Simulation summary

Ba2PbO3 in Cm
functional: r²SCAN+rVV10
mass density: 7.30 g/cc
cohesion energy: 5.00 eV/atom

Zr2Ag2Al in I4/mmm
functional: DFT (r2SCAN)
mass density: 7.44 g/cc
signed distance to the hull of all other phases (positive above): 36 meV/atom
cohesion energy: 4.38 eV/atom
density of states at the Fermi level: 0.54 per eV per atom